Computed values

[r²SCAN+rVV10] individual Co atom on the (111) surface of Al (remark: functionals disagree on its spin): nearest-neighbour distance to Al at the preferred adsorption site = 2.38 Å, Δz from the clean surface's topmost atom, at the most stable binding site = 1.64 Å, absolute Hirshfeld spin moment of the adatom at its most stable site = 1.95 μ_B